First-principles data

| crystal | symmetry | case | method | net cell magnetic moment change ΔM for one added S atom [Bohr magnetons] |
|---|---|---|---|---|
| Y4Si3 | I-43d | interstitial S | r2SCAN | 0.00 |
| HfTiN2 | #166 | S interstitial | r2SCAN | 0.00 |